Calculated properties

Formula; System; Theory; Remark; Mean bond length of N bound to 4 cations (inside the film) [Å]; Mean Bader charge of N bound to 4 cations (inside the film) [e]
free-standing ZrO₂ slab (parent phase: polar orthorhombic Pca21, orientation: (101), cation layers: 8); polar axis [001], NH occupying surface O sites at a coverage of 1 per 37 Å² on each face; r²SCAN+rVV10; "not checked against measurements; it may have no barrier to the lower form; only metastable"; 2.12; -1.66